Calculated properties

According to r²SCAN, CsAcF4 (space group P4/mmm) has a calculated min. direct gap of 6.970 eV.